First-principles data

Compound; Symmetry; Method; Remark; Mixing energy relative to Ti3Re8Al and Zr3Re8Al in the P3m1 structure [meV/atom]
Zr2TiRe8Al; P3m1; DFT (LDA); doubtful: it includes the strain energy of another functional's geometry; -0.522